Cs$_{3}$BaTc$_{2}$O$_{8}$ in #164 / HSE06 / theoretical gap of one spin 5.09 eV
Rb$_{2}$YTe$_{3}$O$_{12}$ in #166 / HSE06 / theoretical gap of one spin 3.72 eV